Computed values

rMS-RPBEl predicts that HfNi<sub>5</sub> (F-43m) has a volume of 12.1 Å³ per atom.